Formula, Space group, Case, Theory, Electron band mass [m₀]
CdGe2O2Cl2, C2/m, -, LDA, 0.55
GaAlAs2, P3m1, -, GGA-PBEsol, 0.09
HgTa2O6, No. 136, -, vdW-DF2, 0.99
InAl4As4Sb, No. 119, +1.6% biaxial strain in the (001) plane, TASK, 0.19
CaPdO3, No. 186, on the lattice of CaNiO3, HLE17, 1.80
CBr4N2S3, No. 33, at 3 GPa, r²SCAN+D3(BJ), 3.33
Ge2SeTe, No. 31, -, GGA-PBEsol, 0.32
CO2, Pa-3, -, rVV10, 0.71